{"compound": "ZnFe4CrO8", "space_group": "I-4m2", "method": "r2SCAN+U", "mean atomic volume [Å³/atom]": 10.8}
{"compound": "Ni2MnGe", "space_group": "I4/mmm", "method": "r²SCAN", "bulk modulus B_0 [GPa]": 166}
{"compound": "hexagonal KNbSe2", "space_group": "P6_3/mmc, hexagonal", "method": "PBE", "net spin moment [μB per atom]": 0.00}
{"compound": "orthorhombic GdOF", "space_group": "Pnma, orthorhombic", "method": "HSE06", "mean atomic volume [Å³/atom]": 13.0}
{"compound": "Mn2GeO6", "space_group": "P42/mnm", "method": "r2SCAN+U", "largest local moment [μ_B]": 2.54, "μ_0M_s [T]": 0.00, "energy change from FM to the most stable non-FM ordering [meV per magnetic atom]": -18}
{"compound": "tetragonal NbSiO4", "space_group": "I4_1/amd, tetragonal", "method": "r²SCAN", "largest local moment [μ_B]": 0.54, "μ_0M_s [T]": 0.00, "energy change from FM to the most stable non-FM ordering [meV per magnetic atom]": -13}
{"compound": "cubic Cs2Al2S3I2", "space_group": "P-43m, cubic", "method": "PBE", "formation enthalpy [eV per atom]": -1.26}
{"compound": "Cs2Ag2TiTe4", "space_group": "C222", "method": "PBE", "mass density [g/cm^3]": 5.15, "cohesive energy of the solid [eV per atom]": 3.13}
{"compound": "triclinic Na6Si2O7", "space_group": "P-1, triclinic", "method": "a learned potential, on a structure that the potential relaxed and DFT didn't", "MLIP-relaxed volume (no DFT relaxation) [Å³/atom]": 13.15, "MLFF formation energy E_form of the MLFF-optimised structure without DFT re-optimisation [eV per atom]": -2.443, "machine-learned force field energy above the hull of competing phases (MLFF-optimised geometry, not optimised by DFT) [meV atom⁻¹]": 56, "experiment": "Na6Si2O7 (phase not stated): formation enthalpy = -3583 kJ/mol (298 K)"}
{"compound": "rhombohedral Ni3Cu", "space_group": "R-3m, rhombohedral", "method": "r²SCAN", "formation enthalpy [eV per atom]": 0.06}
{"compound": "orthorhombic Na2MnSe2", "space_group": "Ibam, orthorhombic", "method": "r2SCAN+rVV10", "computed minimum direct band gap [eV]": 2.56}
{"compound": "perovskite YScO3", "method": "the RPA on formation and cohesion (on PBEsol's orbitals)", "energy of formation from the elements within the RPA [eV per atom]": -3.83, "RPA cohesive energy [eV per atom]": 6.81}
{"compound": "cubic FeSe2", "method": "r²SCAN", "ε_elec from r2SCAN": 17.65}
{"compound": "IBr", "space_group": "Cmcm", "method": "rev-vdW-DF2", "mass density [g/cm^3]": 4.71, "energy relative to competing phases [meV atom⁻¹]": -20, "experiment": "IBr (orthorhombic, Cmc21): density = 4.416 g/cm³ (279 K)"}
{"compound": "tetragonal TiWO4", "space_group": "I4_1md, tetragonal", "method": "r²SCAN", "formation enthalpy [eV per atom]": -2.62}
{"compound": "rocksalt ScSb", "method": "r2SCAN+rVV10", "mass density [g/cm^3]": 5.49, "cohesive energy of the solid [eV per atom]": 4.62, "total density of states (TDOS) at E_F [per eV per atom]": 0.15, "experiment": "cohesive energy = 774 kJ/mol (heats of formation)"}
{"compound": "trigonal Hf3As2S4", "space_group": "P-3m1, trigonal", "method": "HSE06", "computed VBM–CBM gap [eV]": 0.00}
{"compound": "VCrH4", "space_group": "P4/mmm", "method": "r²SCAN", "mean atomic volume [Å³/atom]": 6.4}
{"compound": "monoclinic LiHf2ReO8", "space_group": "P2/c, monoclinic", "method": "r2SCANh", "computed VBM–CBM gap [eV]": 2.85}
{"compound": "orthorhombic AuAsTe", "space_group": "Pca2_1, orthorhombic", "method": "optB88-vdW", "mass density [g/cm^3]": 8.30}
{"compound": "orthorhombic Li2Os3B2", "space_group": "Pbam, orthorhombic", "method": "PBE", "mean atomic volume [Å³/atom]": 11.2}
{"compound": "orthorhombic FeF4", "space_group": "Fdd2, orthorhombic", "method": "r2SCAN+U+rVV10", "largest local moment [μ_B]": 3.18, "μ_0M_s [T]": 0.00, "energy change from FM to the most stable non-FM ordering [meV per magnetic atom]": -13}
{"compound": "rhombohedral Na2CoFeO4", "space_group": "R-3m, rhombohedral", "method": "r2SCAN+U", "mass density [g/cm^3]": 4.45}
{"compound": "orthorhombic MnCl2", "space_group": "Pnnm, orthorhombic", "method": "r2SCAN+U+rVV10", "largest local moment [μ_B]": 4.47, "μ_0M_s [T]": 0.00, "energy change from FM to the most stable non-FM ordering [meV per magnetic atom]": -32.8}